Calculated properties

Task: estimate the r2SCAN+rVV10 result for hexagonal rubidium tantalum tungsten sulfide Rb3Ta3W13S32 [P-6m2, no. 187].
Answer: ρ 5.76 g/cm3, ΔE vs. competing phases 4 meV/atom and cohesive energy 5.67 eV per atom

Task: estimate the r2SCAN+rVV10 result for Li4CuB4 [P-3m1].
Answer: ρ 2.24 g/cm3, ΔE vs. competing phases 129 meV/atom, cohesive energy 4.05 eV per atom and total DOS at the Fermi energy 0.18 per eV per atom

Task: estimate the r2SCAN result for orthorhombic Zr3CN5 [Pmmm, no. 47].
Answer: ρ 4.59 g/cm3, ΔE vs. competing phases 163 meV/atom, cohesive energy 6.69 eV per atom and total DOS at the Fermi energy 0.09 per eV per atom

Q: What does r2SCAN give for orthorhombic Co-Ni compound Co2Ni [Pnma, no. 62]?
A: The ρ is 9.19 g/cm3, the ΔE vs. competing phases is 22 meV/atom, the cohesive energy is 4.67 eV per atom and the total DOS at the Fermi energy is 0.83 per eV per atom.

Q: What does r2SCAN give for triclinic Rb2KGaO5 [P-1, no. 2]?
A: The ρ is 3.79 g/cm3, the ΔE vs. competing phases is 126 meV/atom and the cohesive energy is 3.50 eV per atom.

Q: What does r2SCAN give for hexagonal CsB4CN3 [P6_3/mmc, no. 194]?
A: The ρ is 2.81 g/cm3, the ΔE vs. competing phases is -66 meV/atom and the cohesive energy is 6.29 eV per atom.

Q: What does r2SCAN give for pyrochlore Pt2Lu2O7?
A: The ρ is 11.05 g/cm3, the ΔE vs. competing phases is -129 meV/atom and the cohesive energy is 5.85 eV per atom.

Q: What does r2SCAN+rVV10 give for PdAuBi3 [Pm]?
A: The ρ is 12.19 g/cm3, the ΔE vs. competing phases is 50 meV/atom, the cohesive energy is 3.27 eV per atom and the total DOS at the Fermi energy is 0.41 per eV per atom.

Task: estimate the r2SCAN result for Bi2Zr9N6 [P-31m].
Answer: ρ 7.90 g/cm3, cohesive energy 6.30 eV per atom and total DOS at the Fermi energy 0.40 per eV per atom

Q: What does r2SCAN give for orthorhombic lutetium molybdate [Pbcn, no. 60]?
A: The ρ is 4.06 g/cm3, the ΔE vs. competing phases is -17 meV/atom and the cohesive energy is 6.21 eV per atom.

Task: estimate the r2SCAN+D4 result for rhombohedral bismuth selenide Bi6Se [R-3m, no. 166].
Answer: ρ 9.16 g/cm3, ΔE vs. competing phases 13 meV/atom and total DOS at the Fermi energy 0.13 per eV per atom

Q: What does r2SCANh give for monoclinic lithium niobium oxide LiNb6O12 [P2_1/c, no. 14]?
A: The ρ is 5.86 g/cm3 and the ΔE vs. competing phases is 69 meV/atom.

Task: estimate the r2SCAN result for BaSi2O5 [Pnma].
Answer: ρ 3.76 g/cm3, ΔE vs. competing phases -8 meV/atom and cohesive energy 6.37 eV per atom
In the lab, it shows a density of 3.73 g/cm³ (given as specific gravity).

Q: What does r2SCAN+rVV10 give for CaGeSi [R-3m]?
A: The ρ is 3.46 g/cm3, the ΔE vs. competing phases is 20 meV/atom, the cohesive energy is 4.19 eV per atom and the total DOS at the Fermi energy is 0.12 per eV per atom.

Q: What does PBEsol give for hexagonal hafnium lead carbide Hf6Pb3C4 [P6_3/mmc, no. 194]?
A: The ρ is 13.00 g/cm3, the ΔE vs. competing phases is 39 meV/atom and the total DOS at the Fermi energy is 0.42 per eV per atom.

Q: What does r2SCAN+rVV10 give for orthorhombic GeOF2 [Pnma, no. 62]?
A: The ρ is 4.71 g/cm3 and the cohesive energy is 4.41 eV per atom.

Q: What does r2SCAN give for hexagonal Ni-Ag-Sn compound NiAg4Sn4 [P-6m2, no. 187]?
A: The ρ is 8.49 g/cm3, the ΔE vs. competing phases is 89 meV/atom, the cohesive energy is 3.20 eV per atom and the total DOS at the Fermi energy is 0.34 per eV per atom.

Task: estimate the r2SCAN+rVV10 result for B1 lead(II) telluride.
Answer: ρ 8.13 g/cm3 and cohesive energy 3.29 eV per atom
In the lab, PbTe (Fm-3m) shows a density of 8.16 g/cm³ (altaite, 293 K) and a cohesive energy of 465 kJ/mol, or 2.41 eV per atom (heats of formation).

Task: estimate the r2SCAN result for monoclinic CuSO3F [C2/m, no. 12].
Answer: ρ 3.12 g/cm3, ΔE vs. competing phases 104 meV/atom and cohesive energy 3.96 eV per atom

Task: estimate the r2SCAN result for AgCuSn5Te7 [P1].
Answer: ρ 6.54 g/cm3, ΔE vs. competing phases 49 meV/atom and total DOS at the Fermi energy 0.45 per eV per atom

Q: What does r2SCAN give for Fe2MnAl [I4/mmm]?
A: The ρ is 6.35 g/cm3, the ΔE vs. competing phases is 85 meV/atom, the cohesive energy is 4.14 eV per atom and the total DOS at the Fermi energy is 0.73 per eV per atom.

Q: What does r2SCAN+rVV10 give for trigonal Sc6Cs2Se6S3 [P-31m, no. 162]?
A: The ρ is 4.23 g/cm3, the cohesive energy is 5.07 eV per atom and the total DOS at the Fermi energy is 0.284 per eV per atom.

Q: What does r2SCAN give for cubic Ir-Ga compound Ir15Ga16 [Fm-3m, no. 225]?
A: The ρ is 15.21 g/cm3, the ΔE vs. competing phases is 4 meV/atom, the cohesive energy is 5.36 eV per atom and the total DOS at the Fermi energy is 0.24 per eV per atom.

Q: What does r2SCAN give for monoclinic ytterbium chromium oxide Yb2CrO6 [C2/c, no. 15]?
A: The ρ is 7.73 g/cm3, the ΔE vs. competing phases is 20 meV/atom and the cohesive energy is 5.46 eV per atom.

Task: estimate the r2SCAN result for tetragonal magnesium cadmium zinc sulfide MgCdZn2S4 [I-4, no. 82].
Answer: ρ 3.79 g/cm3, ΔE vs. competing phases 17 meV/atom and cohesive energy 3.29 eV per atom

Task: estimate the r2SCAN result for tetragonal GaZn2PN4 [I-4, no. 82].
Answer: ρ 5.63 g/cm3, ΔE vs. competing phases 12 meV/atom and cohesive energy 4.14 eV per atom

Task: estimate the r2SCAN result for rhombohedral BaGe2O3 [R32, no. 155].
Answer: ρ 4.45 g/cm3, ΔE vs. competing phases 253 meV/atom and cohesive energy 4.89 eV per atom

Task: estimate the r2SCAN result for CaAcSi2 [Amm2].
Answer: ρ 5.09 g/cm3, ΔE vs. competing phases 61 meV/atom, cohesive energy 4.34 eV per atom and total DOS at the Fermi energy 0.62 per eV per atom

Q: What does r2SCAN give for orthorhombic tungsten iron boride W2FeB2 [Immm, no. 71]?
A: The ρ is 14.32 g/cm3, the ΔE vs. competing phases is 17 meV/atom, the cohesive energy is 6.96 eV per atom and the total DOS at the Fermi energy is 0.38 per eV per atom.

Task: estimate the r2SCAN result for rhombohedral tungsten cobalt germanide WCo3Ge4 [R3, no. 146].
Answer: ρ 10.11 g/cm3, ΔE vs. competing phases 181 meV/atom, cohesive energy 4.61 eV per atom and total DOS at the Fermi energy 0.42 per eV per atom

Q: What does r2SCAN+rVV10 give for monoclinic Pr3SbSe3 [C2, no. 5]?
A: The ρ is 6.83 g/cm3 and the ΔE vs. competing phases is 20 meV/atom.

Task: estimate the r2SCAN result for YCu [Cmcm].
Answer: ρ 5.88 g/cm3, ΔE vs. competing phases 11 meV/atom, cohesive energy 4.24 eV per atom and total DOS at the Fermi energy 0.83 per eV per atom